DFT results

We ran HSE06 on a thin film exposing the (101) face of Nb$_4$CrSi$_3$ (around 9 Å in thickness) and found that its calculated band gap is 0.00 eV.

We ran vdW-DF2 on neutral Sb on the I site (SbI) in SbSI (C2/m) (36-atom simulation cell, with respect to the elemental phases) (remark: doubtful: it includes the strain energy of another functional's geometry) and found that its energy of formation is 2.72 eV.

We ran r2SCAN on neutral Ti on the Nb site (TiNb) in SrTi$_2$Nb$_2$O$_6$ (P4/mmm) (44-atom simulation cell, with respect to the elemental phases) and found that its energy of formation is -0.90 eV.

We ran PBEsol on Pd substituting for Rh (PdRh) in La$_5$Rh$_2$Au (Fmmm) (1 of 8 replaced) and found that its DOS near E$_F$ (about ±0.4 eV) is 1.099 states/eV per atom.

We ran HSE06 on Ga substituting for Si (GaSi) (site 1 of 9) in ordered Sn$_{0.0625}$Ge$_{0.375}$Si$_{0.5625}$ (Pm) (1 of 18 replaced) and found that its calculated width of the largest electronic gap close to E$_F$ is 0.525 eV and its calculated ε(lowest unoccupied) − ε(highest occupied) is 0.000 eV.

When ordered Sc$_{0.8}$Ga$_{0.2}$N (Immm) is calculated with r2SCAN, the V/N is 11.1 Å³/atom.

We ran PBEsol on the (001) surface of CeTiGe (P4/nmm) (15.5 Å film) and found that its E$_{vac}$ − E$_F$ is 2.43 eV.

We ran r2SCAN on K$_2$VBr$_6$(001) surface (C2/m) (slab thickness = 17.8 Å) and found that its E$_{vac}$ − E$_{CBM}$ is 5.54 eV.

We ran r2SCAN on Mg$_2$ZnS$_2$Se (Cmc2$_1$) and found that its calculated minimum direct energy gap is 3.379 eV.

When a neutral vacancy on the Mg sublattice (VMg) (next to 6 Ga and 6 Mg) in Mg$_2$Ga (R32) (supercell size: 24 atoms) is calculated with HSE06, the DOS near E$_F$ (about ±0.4 eV) is 0.350 states/eV per atom.

We ran r2SCAN on Mg substituting for Cu (MgCu) in YCu$_3$Se$_3$ (R$\bar{3}$) (1 of 12 replaced) and found that its a is 6.967 Å, its lattice parameter c is 20.06 Å, its avg. dopant–NN distance (7 neighbors) is 2.714 Å and its atomic volume change ΔΩ/Ω$_0$ is 2.002 %.

When Ag substituting for Li in Li3NbO4 (I-43m) (1 in 12) is calculated with HSE06, the calculated width of the largest electronic gap close to E$_F$ is 4.353 eV and the calculated ε(lowest unoccupied) − ε(highest occupied) is 4.353 eV.